Task: estimate the DFT-r2SCAN result for Ag2HgGeTeS3 in Cm, No. 8 (gap: own, wavelength: 2000, thickness: 500).
Answer: computed energy of the absorption threshold above the fundamental gap 0.24 eV, computed Kane energy E_P of the lowest direct interband transition 1.06 eV, refractive index n (λ = 2000 nm) 2.89 and 2000 nm birefringence 0.133

Q: What does an independent-particle absorption spectrum (r2SCAN, shifted to HSE06's gap) give for AgBiW2O8 in C2/m?
A: The computed energy of the absorption threshold above the fundamental gap is 0.15 eV, the 589 nm birefringence is 0.124 and the refractive index n (λ = 589 nm) is 2.29.